Simulation summary

LDA run on tetragonal BaCuSF (barium copper sulfur fluoride) (space group P4/nmm, tetragonal) finished: static dielectric constant = 12.7
GGA-PBEsol run on orthorhombic BAlNSb (space group Pmm2, orthorhombic), at 9 gigapascals finished: volume = 13.3 Å³/atom
GGA-PBE run on orthorhombic YF3 (yttrium trifluoride) (space group Pnma, orthorhombic), +4.5% biaxial strain parallel to (001), zero out-of-plane strain finished: energy relative to the unstrained cell = 33.94 meV/atom, mean in-plane stress, positive in tension = 8.431 GPa
PBE+D3(BJ) run on trigonal Zn7CdS6Te2 (space group P3m1, trigonal) finished: calculated smallest direct gap = 0.154 eV
SevenNet-l3i5 (machine-learned potential) run on Sb3S4 (space group P63/m) (remark: without LO-TO splitting) finished: highest zone-center phonon = 265 cm-1
PET-OMat-S (machine-learned potential) run on NbVO5 (space group Pmn21), -3% uniaxial strain along [010], other dimensions held finished: energy relative to the unstrained cell = 4.802 meV/atom, uniaxial stress, positive in tension = -4.213 GPa
GGA-PBE run on monoclinic GeSi2N4 (space group P21/m, monoclinic) finished: electron effective mass = 0.42 m_e
GGA-PBE run on cubic TiHfSnBaO6 (space group F-43m, cubic) (remark: doubtful) finished: electron effective mass = 0.74 m_e
GGA-PBE run on tetragonal HfZrO4 (HZO) (space group I41/a, tetragonal), under uniaxial strain of +1.6% in the [001] direction finished: mean transverse strain = -0.149 %
PBEsol+D3 run on monoclinic Al3GaMg2O8 (space group Cm, monoclinic), under uniaxial strain of -0.75% in the [010] direction finished: electron effective mass = 0.34 m_e
GGA-PBE run on monoclinic NbTaLi2O6 (space group Cm, monoclinic) finished: formation energy = -2.59 eV/atom
LDA run on orthorhombic Sn4In (space group Ccce, orthorhombic) finished: volume = 26.8 Å³/atom
rigid-ion Morse (force field) run on tetragonal Zr2SrCaO6 (space group P4/mmm, tetragonal), at 20 gigapascals finished: volume = 13.0 Å³/atom
GGA-PBE run on rhombohedral CoNiO2 (space group R-3m, rhombohedral) finished: density = 6.376 g/cm³, mean distance to the nearest neighbour = 1.844 Å, lattice constant a = 2.829 Å, lattice constant c = 16.86 Å, mean distance from the Ni site to its 2 nearest neighbours = 1.823 Å
LDA run on monoclinic PtCrTe4 (space group P2/m, monoclinic), at 4 gigapascals finished: magnetic moment = 0.45 μB/atom
SevenNet-l3i5 (machine-learned potential) run on Hg3Sb2 (space group Pn-3m) finished: formation energy = 0.15 eV/atom